First-principles data

* sodium chloride (NaCl) (Fm-3m), shear plane (001), shear direction [110], remaining stresses zero: DFT-r2SCAN d(Na–Cl) of the most stretched bond at shear strain γ = 17.5% 2.852 Å, d(Na–Cl) of the most stretched bond at shear strain γ = 21% 2.876 Å, d(Na–Cl) of the most stretched bond at shear strain γ = 24.5% 2.906 Å, d(Na–Cl) of the most stretched bond at shear strain γ = 28% 2.939 Å, d(Na–Cl) of the most stretched bond at shear strain γ = 31.5% 2.975 Å, d(Na–Cl) of the most stretched bond at shear strain γ = 35% 3.016 Å